Computed values

baddeleyite-type hafnium oxide, Mg substituting for Hf paired with an O monovacancy (Mg_Hf–V_O), charge +1, spin 1/2, on the O site with 3 Hf at a mean 2.08 Å, about C1 symmetry, nucleus: Hf with 7 O at 2.02 to 2.24 Å, 2.18 Å from the atom with the most spin / PBEsol on HSE06 geometries (remark: this charge is never the stable one; the isotropic part lacks core polarization) / isotropic hyperfine coupling constant of ¹⁷⁷Hf -13.2 MHz / dipolar ¹⁷⁷Hf hyperfine coupling constant T (A∥ = a_iso + 2T) -0.33 MHz